{"compound": "AlBiO3", "space_group": "R-3", "system": "on the lattice of BiGaO3", "method": "DD-r2SCANH", "computed band gap [eV]": 5.06}
{"compound": "Ca3PBrI2", "space_group": "Pm", "method": "MACE-MPA-0+D3(BJ) (machine-learned potential)", "volume [Å³/atom]": 37.2}